Calculated properties

Task: estimate the unimolecular rate theory on r²SCAN-D4//PBE0-D3(BJ) result for gaseous Sc(Me-amd)Cp2 (10 Pa in 100 Pa of N2, Me-amd: N,N'-dimethylacetamidinate) (remark: the same calculation in ωB97M-V missed its lab check on main-group rates; faster routes may be missing).
Answer: log₁₀ k_uni,tot (s⁻¹), upper bound for one-step decomposition at T = 100 °C -20.2, log₁₀ k_uni,tot (s⁻¹), upper bound for one-step decomposition at T = 200 °C -12.3, log₁₀ k_uni,tot (s⁻¹), upper bound for one-step decomposition at T = 300 °C -7.7, log₁₀ k_uni,tot (s⁻¹), upper bound for one-step decomposition at T = 400 °C -4.3 and temperature at which the upper bound on the total single-step unimolecular decomposition rate constant reaches 0.01 s⁻¹ 500 °C

Task: estimate the unimolecular rate theory on PBE0-D3(BJ) result for gaseous Al(iPr-amd)I2 (10 Pa in 100 Pa of N2, iPr-amd: N,N'-diisopropylacetamidinate) (remark: the same calculation in ωB97M-V missed its lab check on main-group rates).
Answer: log₁₀ k_uni,tot (s⁻¹), upper bound for one-step decomposition at T = 100 °C -21.8, log₁₀ k_uni,tot (s⁻¹), upper bound for one-step decomposition at T = 200 °C -14.0, log₁₀ k_uni,tot (s⁻¹), upper bound for one-step decomposition at T = 300 °C -8.2, log₁₀ k_uni,tot (s⁻¹), upper bound for one-step decomposition at T = 400 °C -3.9 and temperature at which the upper bound on the total single-step unimolecular decomposition rate constant reaches 0.01 s⁻¹ 455 °C

Q: What does unimolecular rate theory on ωB97M-V//PBE0-D3(BJ) give for gaseous Al(MeCp)Cl2 (partial pressure 10 Pa in 100 Pa of N₂) (remark: this method missed its lab check on main-group rates)?
A: The log₁₀ k_uni,tot (s⁻¹), upper bound for one-step decomposition at T = 100 °C is -18.4, the log₁₀ k_uni,tot (s⁻¹), upper bound for one-step decomposition at T = 200 °C is -11.7, the log₁₀ k_uni,tot (s⁻¹), upper bound for one-step decomposition at T = 300 °C is -7.4, the log₁₀ k_uni,tot (s⁻¹), upper bound for one-step decomposition at T = 400 °C is -4.3 and the temperature at which the upper bound on the total single-step unimolecular decomposition rate constant reaches 0.01 s⁻¹ is 500 °C.

Task: estimate the unimolecular rate theory on ωB97M-V//PBE0-D3(BJ) result for gaseous MoF4 (partial pressure 10 Pa in 100 Pa of N₂) (remark: this method missed its lab check on main-group rates).
Answer: log₁₀ k_uni,tot (s⁻¹), upper bound for one-step decomposition at T = 100 °C -44.2, log₁₀ k_uni,tot (s⁻¹), upper bound for one-step decomposition at T = 200 °C -31.4, log₁₀ k_uni,tot (s⁻¹), upper bound for one-step decomposition at T = 300 °C -23.2 and log₁₀ k_uni,tot (s⁻¹), upper bound for one-step decomposition at T = 400 °C -17.6